In2AlGaTe6 (P1) by PBEsol => volume per atom 33 Å³/atom
ZrTiNbN3 (P312) by SCAN => formation energy -1.5 eV atom⁻¹
SrMgAl3 (I-4m2) by PBEsol => compression modulus 51 GPa
BaSe3 (P-42_1m) by PET-OMat-S+D3(BJ) (machine-learned potential) => formation energy -1.1 eV atom⁻¹
ZrNbIn (I4mm) by r2SCAN+SOC => formation energy -0.1 eV atom⁻¹
MoVSe4 (P-6m2) by SCAN => magnetic moment per atom 0.2 μB per atom
LaInSe2 (R3m) by PBEsol => single-crystal elastic constant C13 28.14 GPa, single-crystal elastic constant C33 44.97 GPa, single-crystal elastic constant C44 16.16 GPa, Poisson's ratio ν_H in the Hill approximation 0.327, longitudinal acoustic velocity (polycrystalline average) 3.140 km/s, S-wave velocity of the polycrystalline material 1.591 km/s
AlSeCl (P3m1) by PET-OMAD-S+D3(BJ) (machine-learned potential) => volume per atom 24 Å³/atom